DFT results

According to DD-PBE0 on HSE06 geometries, a Co-on-Si substitution in 4H-SiC [P6$_3$mc] (4H polytype, charge -1, spin 2, on the hexagonal site of Si, about Cs symmetry, nucleus: Co with 4 C at 1.98 to 2.00 Å, part of the defect and with the most spin) (remark: the ground state is unsure) has a spin-up minus spin-down electron count in the atom's Voronoi cell of 2.712 electrons.